Calculated properties

| compound | symmetry | theory | calculated band gap [eV] |
|---|---|---|---|
| In2AlGaSe4 | P1 | DD-r2SCANH | 1.73 |